{"formula": "Rb2TeBr4I2", "sg": "No. 87", "xc": "DFT-HSE06", "calculated widest gap near the Fermi level [eV]": 2.463, "calculated gap between filled and empty levels [eV]": 2.463}